DFT results

With HISS, we obtain for the (100) facet of Rh₂LaP₂ (space group P4/nmm, tetragonal) (film 10.4 angstroms in thickness) (remark: doubtful: it includes the strain energy of another functional's geometry) a surface formation energy of 1.08 J m⁻².
Calculations on a freestanding sheet of WNbS₃Se (space group P2₁/m, monoclinic) (1 ML) with r²SCAN+D3(BJ) yield a calculated band gap Eg of 0.00 eV.
Calculations on the (010) facet of SnPt₅ (space group Cmmm, orthorhombic) (film 11.9 angstroms in thickness) with PET-OMAD-S (machine-learned potential) yield a surface formation energy of 2.02 J m⁻².
Calculations on the (110) facet of AlIrTaLi (space group F4̄3m, cubic) (film 10.8 angstroms in thickness) with DFT-r2SCAN yield a calculated band gap Eg of 0.00 eV.
With MACE-MPA-0 (machine-learned potential), we obtain for ZnSrBaSeO₆ (space group F4̄3m, cubic) a volume per atom of 12.8 Å³/atom.
With DFT-r2SCAN, we obtain for the (100) facet of Co₅Nb (space group Cmmm, orthorhombic) (film 5.3 angstroms in thickness) a magnetic moment of 1.27 μB/atom.
Calculations on RhZnLaGe₂ (space group I4̄m2, tetragonal) with DFT-PBEsol yield a volume per atom of 18.4 Å³/atom.
Calculations on neutral antisite vanadium on the Ta sublattice (site 1 of 2) in V₂NbTa₂N₅ (space group P3m1, trigonal) (simulation box of 40 atoms) with DFT-r2SCAN yield a mean radial shift ⟨Δr⟩ of the defect's first neighbours (negative if inward) of -0.030 Å and a largest displacement magnitude among host-lattice atoms of 0.045 Å.
With MACE-MPA-0 (machine-learned potential), we obtain for Pt₂Hf₃Mg (space group Pmc2₁, orthorhombic) a heat of formation of -0.79 eV/atom.
With DFT-r2SCAN, we obtain for the (311) facet of L12 Co₃Ti (film 6.4 angstroms in thickness) (remark: doubtful) a work function of 4.12 eV.
With mBEEF, we obtain for YTeBr (space group Pmmn, orthorhombic) an electron band mass of 1.44 m_e.
With DFT-r2SCAN, we obtain for Ga₄PdRh₂Y (space group R3̄m, rhombohedral) a heat of formation of -0.71 eV/atom.
Calculations on the (101̄0) facet of BiPd₂ (space group P6̄2m, hexagonal) (film 20.0 angstroms in thickness) with BEEF-vdW (remark: doubtful: it includes the strain energy of another functional's geometry) yield a surface formation energy of 0.79 J m⁻².
With DFT-r2SCAN, we obtain for the (101̄1) facet of Au₃Pt₂ (space group R3̄m, rhombohedral) (film 7.3 angstroms in thickness) an average DOS within approximately ±0.2 eV of the Fermi level of 0.652 states/eV per atom.
Calculations on In substituting for Pt (site 3 of 5) in Pt5S4Se5Te (space group P3m1) (1 in 15) with rev-vdW-DF2 (remark: doubtful: it includes the strain energy of another functional's geometry) yield a substitutional energy of -0.03 eV.
With DFT-HSE06, we obtain for chalcopyrite CdGeAs₂ a calculated largest energy gap near the Fermi level of 0.506 eV and a calculated energy gap between occupied and unoccupied states of 0.506 eV. As measured, it has a band gap of 0.53 eV (0 K).